Calculated properties

r²SCAN molecular dynamics gives one impact of a neutral 25 eV Ar atom on Si(100)-(2×1) with 0.5 ML OH and 0.5 ML H, one of each on every dimer, OH on the same side of every dimer in the row (normal impact, aimed 0.1 Å from the top Si atom, perpendicular distances of the path 0.97 Å to H 2.0 Å above the top and 0.73 Å to O 1.5 Å above the top, slab temperature 0 K, depth zero at the host's highest atom, positive into the slab, negative above) (remark: the total energy wasn't well conserved; one trajectory, not a mean) a kinetic energy of the slab (at 354.4 fs) of 6.17 eV and a kinetic energy of the slab (at 395.7 fs) of 5.39 eV.